DFT results

According to PBEsol, Cd2Zn2Se3Te (Pm, #6) (+2.25% shear, axes [001] and [010]) has a lowest zone-centre optic mode frequency (negative when imaginary) of 32.84 cm^-1.
At the PBEsol level, TaCuGe (P4/nmm) (remark: without LO-TO splitting) shows a highest Γ-point phonon frequency of 273 cm^-1.